v2-sregTM predicts that Zr incorporated on the Ti sublattice (next to 12 Co, 2 Ta and 2 Ti) in Co$_8$MoTaTi$_2$ (space group Pmm2) (substituted fraction x = 1/4) (remark: doubtful) has a total spin moment m$_s$ of the cell of 8.667 Bohr magnetons. optB88-vdW predicts that Ga incorporated on the In sublattice (site 4 of 4) in AlIn$_4$AsSb$_4$ (space group P1) (substituted fraction x = 1/12) (remark: doubtful: it includes the strain energy of another functional's geometry) has a substitutional energy of -0.11 eV. revPBE0 gives neutral Cd on the Sn site (site 1 of 2) in SnCdO$_2$ (space group Pmm2) (periodic cell with 24 atoms) a theoretical largest gap near E$_F$ of 1.472 eV. r²SCAN predicts that Pd incorporated on the Fe sublattice (next to 8 Fe) in D03 triiron silicide (dopant: Pd, 16.7%) has a density of states within about 0.4 eV of the Fermi energy of 0.605 states/eV per atom, a near-E$_F$ spin polarization of -44.39 %, a total spin moment m$_s$ of the cell of 13.23 Bohr magnetons and a largest on-site spin moment of 2.798 Bohr magnetons. HSEsol predicts that stannite copper zinc germanium sulfide (space group I-42m) has a theoretical largest gap near E$_F$ of 1.655 eV and a theoretical energy separation between the highest filled and lowest empty states of 1.655 eV. In the lab, it shows a band gap of 2.25 eV (stannite, 300 K, direct). LDA gives a (110) film of InCuAuHf (≈9-Å-thick layer) a workfunction of 4.55 eV. PBEsol+D3(BJ)+SOC predicts that the (1 0 0) face of Ga$_5$Ti$_2$ (space group P4/mbm) (9.0 Å thin film) (remark: doubtful: it includes the strain energy of another functional's geometry) has a specific surface energy of 2.27 J/m². rev-vdW-DF2 predicts that the (11-20) face of CaSb (space group R3m) (9.7 Å thin film) has a workfunction of 4.02 eV. PBEsol predicts that GaAlAg$_2$SSe$_3$ (space group P1) has a mean atomic volume of 23.2 Å3/atom. MACE-MPA-0 (machine-learned potential) predicts that Li12TaBi3O16 (space group R3m) has a K$_0$ of 84 GPa. PBEsol gives a neutral Zn vacancy defect (next to 8 Ni and 4 Zn) in Zn$_5$AuNi$_6$ (space group P2/m) (periodic cell with 24 atoms) a density of states within about 0.4 eV of the Fermi energy of 0.659 states/eV per atom. r²SCAN gives Rh$_3$CoMg$_4$Si$_2$ (space group Amm2) a calculated density of 5.595 g/cm3, a mean distance to the closest neighbouring atom of 2.423 Å, a lattice constant a of 4.276 Å, a lattice parameter b of 8.473 Å, a c of 8.536 Å and a Co–neighbour distance averaged over the 3 closest atoms of 2.320 Å. HSE06 predicts that the (1 1 0) face of TaInO$_3$ (space group C2/m) (12.5 Å thin film) has a theoretical minimum direct band gap of 2.515 eV. vdW-DF2 predicts that Cd incorporated on the Ga sublattice in GaLiK$_2$As$_2$ (space group Cmce) (substituted fraction x = 1/4) (remark: doubtful: it includes the strain energy of another functional's geometry) has a substitutional energy of 0.60 eV. PET-OMAD-S (machine-learned potential) predicts that Al$_3$GaInAs$_5$ (space group Cm) has a lowest zone-centre optic mode frequency (negative when imaginary) of 51.14 cm⁻¹. SOGGA11 gives Si incorporated on the Ge sublattice (5-fold site) in Cu$_3$Na$_2$Ge$_4$O$_{12}$ (space group P-1) (substituted fraction x = 1/8) (remark: not the ground state; doubtful: the run may have ended in a false, metastable or unconverged electronic or spin state) a total spin moment m$_s$ of the cell of 4 Bohr magnetons and a largest on-site spin moment of 0.655 Bohr magnetons. HSE06 predicts that AlCu$_2$Pt (space group C2/m) has a theoretical E$_{gap}$ of 0.00 eV. WC gives Os$_2$SiGe (space group P2$_1$) a median ħω of optical transitions of 2.671 eV. HSEsol predicts that the (0 0 1) face of zinc oxide (space group Pnma) (10.4 Å thin film) has an IP of 6.31 eV. Measurements on ZnO (P63mc) find an ionisation energy of 7.4 eV. BEEF-vdW predicts that As incorporated on the Si sublattice (site 5 of 8) in GeSi$_4$C$_2$ (space group Cm) (substituted fraction x = 1/24) has a substitutional energy of 0.32 eV. PBEsol+SOC predicts that Mn incorporated on the Al sublattice (6-fold site) in δ-Ni$_2$Al$_3$ (substituted fraction x = 1/18) has a density of states within about 0.4 eV of the Fermi energy of 0.340 states/eV per atom, a total spin moment m$_s$ of the cell of 4.229 Bohr magnetons, a largest on-site spin moment of 3.476 Bohr magnetons and a maximum on-site orbital magnetic moment (absolute value) of 0.016 Bohr magnetons. rVV10 predicts that a sheet of tantalum diselenide (space group Cmce) (3 monolayers) has a cleaving energy of 0.46 J/m². HSE06+D3 predicts that a sheet of alpha-zirconium diiodide (1L nanosheet) has an electron affinity (EA) of 3.60 eV. HSE06 gives a neutral H interstitial in BaAg10Zn2 (space group P-1) (26-atom cell) a density of states within about 0.4 eV of the Fermi energy of 0.262 states/eV per atom. HSE12 gives the (11-20) face of AuCs$_5$As$_2$ (space group R-3m) (6.1 Å thin film) an electron affinity (EA) of 0.98 eV. optB88-vdW gives the (10-10) surface of Zr3Ir2PdAl3 (space group P-62m) (6.2 Å film) (remark: doubtful: it includes the strain energy of another functional's geometry) a specific surface energy of 2.31 J/m². MS-PBEl gives TaNbMoCr (space group F-43m) a density of states within about 0.4 eV of the Fermi energy of 0.904 states/eV per atom. GAM predicts that ZnIrCa$_4$ (space group C2/c) has a theoretical E$_{gap}$ of 0.00 eV. vdW-DF2 gives Ru$_2$MnSc$_2$Hf (space group I4/mmm) (remark: doubtful: it includes the strain energy of another functional's geometry) a Sc$_3$MnRu$_2$–Hf$_3$MnRu$_2$ mixing energy (P4/mmm endmembers as reference) of 3.617 meV atom⁻¹. HSE06 predicts that the (1 1 0) face of SrSbS$_2$I (space group P2$_1$/m) (12.6 Å thin film) (remark: doubtful: the cells may differ in a second way, such as a distortion that only some of them made, so their differences needn't come from the stated change) has a theoretical E$_{gap}$ of 2.71 eV. r²SCAN gives a neutral Mg vacancy defect (site 1 of 2) in AuMg$_2$ (space group Pnma) (supercell size: 24 atoms, chemical potential limit: Mg-rich) an E$_{form}$ of 1.18 eV. r²SCAN gives V$_3$TiC$_2$P$_2$ (space group P3m1) a lattice constant a of 3.092 Å, a c of 10.98 Å, a calculated density of 5.234 g/cm3, a mean distance to the closest neighbouring atom of 2.166 Å and a P–neighbour distance averaged over the 6 closest atoms of 2.438 Å.